Computed values

HSE06-D3(BJ)//r2SCAN+rVV10 gives the reaction [C5H7O2]* + MoO2Cl2 → Cl* + [C5H7O2]MoO2Cl at a full inhibitor layer of acetylacetone (enol) (bound by Hacac + NH2* → C5H7O2* + NH3; 3.4 per nm²), less one molecule per cell, on a-Si₃N₄ with 4.3 NH₂/nm² and 4.3 NH/nm² (slab cell with a surface area of 1.16 nm²) (remark: not checked against measurements; its edge-sharing tetrahedra may be unusually reactive; one patch of a glass that a learned potential made; the slab has a lower form) a transition-state energy (relative to the separated reactants) of 1.78 eV, an activation barrier (from the adsorbed state) of 2.73 eV, a reaction energy (from the separated reactants to the adsorbed products) of -0.05 eV and a reaction energy (from the separated reactants to the separated products) of 0.08 eV. optB88-vdW//r2SCAN+rVV10 gives the reaction O-H* + Mo(C6H6)2 → O-Mo(C6H6)(C6H6·H)* at a full inhibitor layer of acetic acid (bound by AcOH + OH* → C2H3O2* + H2O; 3.4 per nm²) on amorphous SiO₂ with 4.1 OH/nm² (slab cell with a surface area of 1.45 nm²) (remark: not checked against measurements; a structure isn't fully relaxed; one patch of a glass that a learned potential made; the slab has a lower form) a transition-state energy (relative to the separated reactants) of 1.65 eV, a shift of the transition-state energy by the inhibitor (inhibited less uninhibited surface, each at its best site) of 2.07 eV and a reaction energy (from the separated reactants to the adsorbed products) of 0.89 eV. optB88-vdW//r2SCAN+rVV10 predicts that the reaction [CH3O3S]* + HfCp(NMe2)3 → NMe2* + [CH3O3S]Hf(C5H5)(NMe2)2* (HfCp(NMe2)3 = (cyclopentadienyl)tris(dimethylamido)hafnium) at a full inhibitor layer of methanesulfonic acid (bound by MeSO3H → CH3SO3* + ½ H2; 5.7 per nm²), less one molecule per cell, on bare Ru(0001) (1.57 nm² cell) (remark: not checked against measurements; from a constrained structure, not a true saddle) has a transition-state energy (relative to the separated reactants) of 2.10 eV and an activation barrier (from the adsorbed state) of 2.97 eV. ωB97M-V//r2SCAN+rVV10 gives the reaction Mo(MeCp)(CO)2(NO) → Mo(MeCp)(CO)(NO)* + CO (Mo(MeCp)(CO)2(NO) = dicarbonyl(methylcyclopentadienyl)(nitrosyl)molybdenum) at a full inhibitor layer of acetic acid (bound by AcOH + OH* → C2H3O2* + H2O; 5.4 per nm²), less one molecule per cell, on amorphous Al₂O₃ with 7.2 OH/nm² (slab cell with a surface area of 1.11 nm²) (remark: not checked against measurements; one patch of a glass that a learned potential made; the reference layer relaxed to a lower form; the slab has a lower form) a transition-state energy (relative to the separated reactants) of 1.78 eV, an activation barrier (from the adsorbed state) of 2.84 eV, a shift of the transition-state energy by the inhibitor (inhibited less uninhibited surface, each at its best site) of 1.97 eV, a reaction energy (from the separated reactants to the adsorbed products) of 0.55 eV and a reaction energy (from the separated reactants to the separated products) of 0.74 eV. optB88-vdW//r2SCAN+rVV10 predicts that the reaction O-H* + HfCp(OMe)3 → O-Hf(C5H5)(OMe)2* + MeOH (HfCp(OMe)3 = (cyclopentadienyl)trimethoxohafnium) at a full inhibitor layer of bis(dimethylamino)dimethylsilane (bound by SiMe2(NMe2)2 + H* → SiC4H12N* + C2H7N; 1.7 per nm²), less one molecule per cell, on amorphous HfO₂ with 6.7 OH/nm² (slab cell with a surface area of 1.19 nm²) (remark: not checked against measurements; one patch of a glass that a learned potential made) has a transition-state energy (relative to the separated reactants) of -1.56 eV, an activation barrier (from the adsorbed state) of 0.43 eV, a shift of the transition-state energy by the inhibitor (inhibited less uninhibited surface, each at its best site) of 0.30 eV, a reaction energy (from the separated reactants to the adsorbed products) of -1.60 eV and a reaction energy (from the separated reactants to the separated products) of -1.46 eV. optB88-vdW//r2SCAN+rVV10 predicts that the reaction Ta(NtBu)(NMe2)3 → Ta(NtBu)(NMe2)2* + NMe2* (Ta(NtBu)(NMe2)3 = (tert-butylimido)tris(dimethylamido)tantalum) at a full inhibitor layer of (dimethylamino)trimethylsilane (bound by SiMe3(NMe2) → SiC5H14N* + ½ H2; 2.0 per nm²), less one molecule per cell, on clean W(110) surface (slab cell with a surface area of 1.48 nm²) (remark: not checked against measurements) has a transition-state energy (relative to the separated reactants) of -1.26 eV, an activation barrier (from the adsorbed state) of 0.52 eV, a shift of the transition-state energy by the inhibitor (inhibited less uninhibited surface, each at its best site) of 2.45 eV and a reaction energy (from the separated reactants to the adsorbed products) of -1.80 eV.